We ran r2SCAN on Fe3O2(O2)3 (R-3m) (remark: the magnetic order is undecided) and found that its largest atomic moment is 3.65 μB, its magnetisation is 0.55 T, its size of the spin polarisation at Fermi level is 43 % and its lead of parallel spins over the best other order is -213 meV per magnetic atom.

We ran r2SCAN on ScZrTi (P-6m2) (remark: the magnetic order is undecided) and found that its largest atomic moment is 0.48 μB, its magnetisation is 0.00 T, its size of the spin polarisation at Fermi level is 0.00 % and its lead of parallel spins over the best other order is -1.9 meV per magnetic atom.

We ran r2SCAN on GdB3O6 (P21/c) and found that its largest atomic moment is 6.86 μB, its magnetisation is 0.00 T and its lead of parallel spins over the best other order is -1.3 meV per magnetic atom.

When PaS (Fm-3m) is calculated with r2SCAN, the largest atomic moment is 0.49 μB, the magnetisation is 0.20 T, the size of the spin polarisation at Fermi level is 62 % and the lead of parallel spins over the best other order is 11 meV per magnetic atom.

We ran r2SCAN on Ba2InUS6 (P2_1/c) and found that its largest atomic moment is 1.18 μB, its magnetisation is 0.00 T and its lead of parallel spins over the best other order is -5 meV per magnetic atom.

When K4ZnMnV4O14 (C2/m) is calculated with r2SCAN+U (remark: the magnetic order is undecided), the largest atomic moment is 4.19 μB, the magnetisation is 0.14 T and the lead of parallel spins over the best other order is 0.0 meV per magnetic atom.

When CdMn5Al4As4Se6 (R3m) is calculated with r2SCAN, the largest atomic moment is 4.25 μB, the magnetisation is 0.00 T and the lead of parallel spins over the best other order is -115 meV per magnetic atom.

We ran r2SCAN on Cs4VSe4 (P4_2/nmc) (remark: the magnetic order is undecided) and found that its largest atomic moment is 1.00 μB, its magnetisation is 0.03 T and its lead of parallel spins over the best other order is 0.0 meV per magnetic atom.